Simulation summary

BiTa2S7 (P-1, #2) by r2SCAN+rVV10 => net magnetic moment 0.0 μB/atom
BaSe (Pm-3m) by hybrid DFT (HSE06) => computed band gap 2.0 eV; vs lab value: BaSe (NaCl type, Fm-3m): band gap = 3.42 eV (single crystal, 2 K, indirect, X conduction band to Gamma valence band)